gaseous ZrH3(SH)⁺, doublet, rearranged, cation of: trihydrido(sulfanyl)zirconium | ωB97X-D3(BJ) | net atomic charge of zirconium in the Hirshfeld scheme: 0.93 e | Hirshfeld ρs(Zr): 0.89
2×1-reconstructed Si(100) slab with both atoms of every dimer singly H-terminated, C atom (in C5H9O2; bonded to H, O and 2 C) of reacted acetylacetone (enol) (turned into C5H9O2 (with H from the slab, on Si)), adsorbed at an areal density of 0.85/nm² | HSE06 ΔSCF on r²SCAN+rVV10 geometries (remark: not checked against measurements; other products may be lower) | EB(C 1s) − EB(C 1s of Hacac gas, site bonded to O and 2 C with heavy atoms at 1.25, 1.43 and 1.50 Å): -2.06 eV
gaseous LuH3, name: lutetium trihydride | ωB97M-V//ωB97X-D3(BJ) | Lu 6s character of the excess-electron orbital in the relaxed anion: 26 % | Lu 5d character of the excess-electron orbital in the relaxed anion: 16 % | H 1s character of the excess-electron orbital in the relaxed anion: 12 % | excess-electron orbital weight outside the occupied free-atom shells (relaxed anion): 46 % | r.m.s. radius of the attached electron's orbital in the geometry-optimised anion: 2.5 Å
isolated neutral F–Mn atom pair, lowest of the calculated electronic states | scalar-relativistic r²SCAN | E(HOMO) at a distance of 0.125 Å: -6.10 eV | E(HOMO) at a distance of 0.15 Å: -6.06 eV | E(HOMO) at a distance of 0.2 Å: -4.57 eV | E(HOMO) at a distance of 0.25 Å: -4.58 eV | E(HOMO) at a distance of 0.3 Å: -4.94 eV | E(HOMO) at a distance of 0.35 Å: -5.34 eV
polar o-HfO₂ with 12.5% of the cations replaced by Sc and 3.12% of the O sites left vacant as compensation, Hf₂₈Sc₄O₆₂ SQS (one configuration), (001) film, in-plane strain -2% biaxial, single domain, long axis labelled 1, polarization axis labelled 3 with its sense taken from the fluorite parent | r²SCAN+rVV10 (remark: not checked against measurements) | elastic stiffness constant C11: 437 GPa | elastic stiffness constant C22: 417 GPa | elastic stiffness constant C33: 430 GPa | elastic stiffness constant C23: 154 GPa | elastic stiffness constant C13: 139 GPa | elastic stiffness constant C12: 196 GPa
polar o-Hf₀.₅Zr₀.₅O₂ with 3.12% of the cations replaced by Ba and 1.56% of the O sites left vacant as compensation, mechanically free, single Zr₁₆Hf₁₅BaO₆₃ SQS, monodomain, long axis as 1, polarization as 3, sign of P taken from the fluorite reference | r2SCAN (remark: not checked against measurements) | elastic stiffness constant C44: 88 GPa | elastic stiffness constant C55: 81 GPa | elastic stiffness constant C66: 115 GPa
an isolated pair of neutral Kr and Au atoms, lowest electronic state found, relative to the separate atoms | scalar-relativistic r²SCAN (remark: not checked against measurements) | potential energy of interaction with the atoms 2.4 Å apart: 0.414 eV | potential energy of interaction with the atoms 2.6 Å apart: 0.124 eV | potential energy of interaction with the atoms 2.8 Å apart: 0.008 eV | potential energy of interaction with the atoms 3 Å apart: -0.038 eV
reaction SbHF(g) + e⁻ → SbH⁺(g) + F(g) + 2e⁻ | ωB97M-V//ωB97X-D3(BJ) (remark: not checked against measurements) | thermodynamic threshold (T = 0 K): 12.79 eV
a 4-atom Ir cluster on Ir(111), lowest heaped or upright form | r²SCAN+rVV10 | shortest Ir-Ir distance in the cluster: 2.45 Å | nearest-neighbor distance to a surface Ir atom: 2.55 Å | cluster net charge from Bader analysis: 0.01 e | cluster-projected net spin moment, Hirshfeld scheme: 0.0 μ_B | energy to detach the cluster from the support with its shape held frozen (positive if bound): 12.43 eV
gaseous thd, name: the neutral radical of the 2,2,6,6-tetramethyl-3,5-heptanedionato ligand | binary-encounter-Bethe (BEB) theory on Hartree-Fock orbitals with an ωB97M-V threshold (remark: not checked against measurements) | total electron-impact ionization cross section Q_ion(10 eV): 0.0376 Å² | total electron-impact ionization cross section Q_ion(12 eV): 0.212 Å² | total electron-impact ionization cross section Q_ion(15 eV): 1.70 Å² | total electron-impact ionization cross section Q_ion(20 eV): 7.18 Å² | total electron-impact ionization cross section Q_ion(30 eV): 16.4 Å² | total electron-impact ionization cross section Q_ion(50 eV): 25.0 Å²
a-InGaO (In:Ga = 1:5), 12 O atoms (those within 4 Å of the defect) at interstitial H (charge -1; as H on metal; nearest metals Ga at 1.5 Å, Ga at 2.5 Å, In at 2.5 Å, Ga at 3.0 Å and Ga at 3.2 Å) | r2SCAN (remark: not checked against measurements; a learned potential made the glass; usually not the lowest form at this charge; includes a lasting rearrangement of the glass; without the cell's charged background, about 0.2 eV higher per unit of positive charge) | mean initial-state ΔEB(O 1s) relative to the same atoms with no defect: 0.00 eV
gaseous MoI3⁺, triplet, cation of: molybdenum triiodide | ωB97X-D3(BJ) | mode 1 harmonic frequency (6 modes sorted low to high): 25 1/cm | mode 2 harmonic frequency (6 modes sorted low to high): 27 1/cm | mode 3 harmonic frequency (6 modes sorted low to high): 55 1/cm | mode 4 harmonic frequency (6 modes sorted low to high): 216 1/cm | mode 5 harmonic frequency (6 modes sorted low to high): 300 1/cm | mode 6 harmonic frequency (6 modes sorted low to high): 328 1/cm
OH-terminated amorphous Al₂O₃ (7.2 OH nm⁻²), reaction C2H5S* → C2H4 + S* + H* at a full inhibitor layer of ethanethiol (bound by EtSH + OH* → C2H5S* + H2O; 4.5 per nm²), 1.11 nm² of surface per supercell | transition-state theory on HSE06-D3(BJ)//r²SCAN+rVV10 (remark: r2SCAN+rVV10 missed its lab check on layers' densities and losses; one patch of a glass that a learned potential made; the slab has a lower form; with estimated vibrations) | base-10 logarithm of the per-site net rate in s⁻¹ at 150 °C, assuming no competing reactions: -15.2 | base-10 logarithm of the per-site net rate in s⁻¹ at 250 °C, assuming no competing reactions: -9.7 | base-10 logarithm of the per-site net rate in s⁻¹ at 350 °C, assuming no competing reactions: -6.0 | base-10 logarithm of the per-site net rate in s⁻¹ at 450 °C, assuming no competing reactions: -3.3
Ru(0001), with a quarter layer of O in hcp hollows (2×2), C atom (bonded to 2 F and C, and to O of the surface) of intact adsorbed hexafluorobutadiene, coverage 0.99 per nm² | r²SCAN ΔSCF on r²SCAN+rVV10 geometries (remark: its lab check passed, but had no case like this; at best metastable, as a reacted form is lower; a bond of the surface opens) | EB(C 1s) (EF = 0, calibrated to one experimental line): 289.94 eV
ionizing collision of an electron with a free MoO₂ClBr molecule producing MoOClBr + O⁺ + 2e | B2GP-PLYP-D3(BJ)//ωB97X-D3(BJ) (remark: not checked against measurements) | thermodynamic threshold (T = 0 K): 20.06 eV
Si dangling bond (backed by three O) with added H near the interface of SiO2 on Si(001), 3.1 angstroms inside the SiO₂ (amorphous) from interface 1 | r2SCAN (remark: one site in one model; a lower structure may be missing; the same calculation in HSE06 missed its lab check) | binding energy (positive if bound) relative to interstitial H 2.3 Å into the amorphous SiO2 (Fermi level at the VBM of Si): 3.23 eV | binding energy (positive if bound) relative to interstitial H 2.3 Å into the amorphous SiO2 (Fermi level at mid-gap of Si): 3.47 eV
SiH₂OCH(CH₃)₂(a) → CH₃CH(CH₃)O(a) + SiH₂(a) on the Si-terminated (111) surface of TiSi₂ with the C54 structure | harmonic transition-state theory on optB88-vdW//rev-vdW-DF2 (remark: the same calculation in rev-vdW-DF2 missed its lab check on barriers) | log₁₀ of the forward rate constant kf (s⁻¹) at 200 °C: 9.6 | log₁₀ of the forward rate constant kf (s⁻¹) at 300 °C: 10.2 | log₁₀ of the forward rate constant kf (s⁻¹) at 400 °C: 10.7 | log10 of the backward rate constant in site⁻¹ s⁻¹ at 300 °C and unit coverages: 11.5
H at an interstitial site in amorphous In-Zn oxide (In:Zn = 1:2 at. ratio), simulation cell of 156 atoms, sample ID 3, Fermi level at the conduction band bottom, energies vs. ½H₂ | HSE06 (relaxed in HSE06) (remark: a learned potential made the glass; not checked against measurements) | formation energy of the energetically most favourable site, charge +1: -1.37 eV | formation energy of the charge -1 defect at its most stable site, with only hydrides counted in the -1 state: 0.71 eV
amorphous Ga-Zn oxide (Ga:Zn = 1:1), Zn atom (bonded to 4 O; to 5 O without the defect; 2.61 Å from the defect) at interstitial H (charge +1; as a hydroxyl; nearest metals Ga at 2.4 Å, Ga at 2.6 Å, Zn at 2.6 Å, Zn at 2.6 Å and Zn at 2.6 Å) | HSE06 on r²SCAN geometries (remark: such values missed their lab check; a learned potential made the glass; includes a lasting rearrangement of the glass) | nuclear quadrupole coupling constant C_Q of ⁶⁷Zn: 32.7 MHz
HfO2 (Pca21), F on O's site next to Si on Hf's site, in its lowest form at each charge | DD-r²SCAN (remark: not checked against measurements) | V_rel (q = -1, EF = VBM): 9.4 Å³ | relaxation volume for q = -1, EF at the CBM: 7.6 Å³ | change in formation energy per unit tensile biaxial strain in the (001) plane for charge state -1 with the Fermi level at the valence band maximum: -168 meV/% | strain sensitivity of the charged-state formation energy at the VBM, q = -1, uniaxial tensile stress along [100], signed per unit tensile strain: -34 meV/%
polycrystalline fcc Cu interconnect with a 1 nm non-conducting liner, AR = 2 (depth/width), T = 295 K, fully diffuse walls (p = 0), grain size equal to line width | LAK + a Boltzmann-Landauer line model (remark: not checked against measurements; some of the line model's inputs missed their lab checks; the grain boundaries' resistance may not be converged; the grain boundaries' resistance may depend on the cell) | linear resistance (R per unit length) of the line in a 8 nm wide trench: 1410 Ω/μm | linear resistance (R per unit length) of the line in a 10 nm wide trench: 664 Ω/μm | linear resistance (R per unit length) of the line in a 15 nm wide trench: 186 Ω/μm | linear resistance (R per unit length) of the line in a 20 nm wide trench: 79.5 Ω/μm | linear resistance (R per unit length) of the line in a 50 nm wide trench: 6.75 Ω/μm | linear resistance (R per unit length) of the line in a 12 nm wide trench: 369 Ω/μm
asymmetric 40.5° grain boundary (5 -14 3)/(-5 -13 6) (Σ23) in CsCl-type OsAl | r2SCAN (remark: a lower structure may exist) | radius of the largest empty sphere, measured to the nearest nucleus: 2.11 Å
CsCl-type IrAl with a Σ3 (111̄)/(1̄1̄5)[11̄0] asymmetric tilt grain boundary | RPBE (remark: not checked against measurements) | W_sep: 3.55 J m-2
h-BN-like AlN with 8.33% La substitution on the cation sublattice, layers constrained to be planar, εxx = εyy = +3% referred to the wurtzite phase's (0001) plane, one SQS realization, Al₄₄La₄N₄₈ | r2SCAN (remark: not checked against measurements) | energy referenced to the wurtzite film: 269.8 meV per formula unit
amorphous InGaZnO4 of low density (5.53 g/cm³), O atom (bonded to 1 Ga and 2 Zn; 3.90 Å from the defect) at an O vacancy holding two H (charge +2; as one H on metal and a hydroxyl; the missing O was bonded to 4 In; nearest metals In at 2.3 Å, In at 2.3 Å, In at 2.3 Å, In at 2.6 Å and Ga at 3.6 Å) | r2SCAN (remark: such values missed their lab check; a learned potential made the glass) | C_Q (e²qQ/h) of ¹⁷O: 5.38 MHz | electric-field-gradient (EFG) asymmetry η: 0.55
pristine Pt(111), tricarbonyl(trimethylenemethane)ruthenium adsorbed on a full inhibitor layer of ethanol (bound by EtOH → C2H5O* + ½ H2; 4.2 per nm²), 1.67 nm² of surface per supercell | transition-state theory on optB88-vdW//r²SCAN+rVV10 (remark: not checked against measurements; the reference layer relaxed to a lower form; with estimated vibrations) | log10 of the rate coefficient for molecular desorption in s⁻¹ at 150 °C: 11.9 | log10 of the rate coefficient for molecular desorption in s⁻¹ at 250 °C: 13.0
amorphous SiO₂ with a surface OH concentration of 4.1 per nm², reaction O-SiH3* + H2O → O-SiH2(OH)* + H2 (co-reactant's ligand exchange; following O-H* + SiH3(NiPr2) → O-SiH3* + HNiPr2; the grafted Si is bonded to one O of the surface), slab model with a 1.45 nm² lateral cell | r²SCAN+rVV10 (remark: one patch of a glass that a learned potential made) | difference in zero-point energy between the transition state and the adsorbed state: -0.08 eV | ZPE(TS) − ZPE(separated reactants): 0.02 eV | ZPE contribution to the adsorption energy of the precursor state before reaction: 0.11 eV | difference in zero-point energy between the separated products and the separated reactants (products minus reactants): -0.08 eV
gas-phase reaction InMe2(O2CH) → InMe2 + O2CH | ωB97M(2)//PBE0-D3(BJ) (remark: not checked against measurements) | bond dissociation enthalpy (BDE) at 298 K: 460.4 kJ mol⁻¹
fcc Cu(100) under a thin melt-quenched Ru layer, layer of 30 atoms per nm², mean of 2 samples, 102 Å² surface cell | LAK + Boltzmann transport (remark: the same calculation in r2SCAN missed its lab check; a learned potential made the layer; so thin a layer can crystallize, which makes the result depend on the cell) | complement of the specularity parameter, 1 - p (0 for specular scattering): 0.924 | (ρ − ρ_bulk)·d per surface of a thick film: 10.54 μΩ cm nm
aqueous [MoO3(C2H3O2)(C2H4O2)]⁻, distorted octahedral, singlet, ligand bound by 3 carboxyl O, protonated at carboxyl O; ligand, in any protonation state: acetate | ωB97M-V/SMD//B3LYP-D4 with no outer waters | orbital energy of the HOMO: -10.368 eV | ε_LUMO (orbital may be diffuse): 0.559 eV | continuum solvation energy: -279.5 kJ mol⁻¹ | μ (center-of-mass origin): 11.58 D
O vacancy near the interface of orthorhombic Hf₀.₅Zr₀.₅O₂(100) on amorphous SiO₂, 5.0 Å into the amorphous SiO2 from interface 1, total charge 0, reaction: Si-Si + H2 → Si-H + H-Si | HSE06 (remark: one path at one site in one model; may include a change elsewhere in the stack; not checked against measurements) | initial-state energy on the reaction path, measured from the bare neutral site and isolated H₂: 0.04 eV | ETS relative to neutral site + H₂(g): 2.13 eV | formation energy of the final state from the neutral site and gas-phase H₂: -0.68 eV
near-interface oxygen vacancy in a-HfO₂/a-InGaZn₄O₇, 1.0 Å into the amorphous HfO2 from interface 1, total charge +2, reaction: H in the O vacancy + H on a nearby anion → the vacancy + H2 | HISS (remark: one path at one site in one model; an end point may not be fully relaxed; not checked against measurements) | ΔE‡ (forward): 0.52 eV | ETS − EFS: 0.17 eV | energy change of the reaction (products minus reactants): 0.34 eV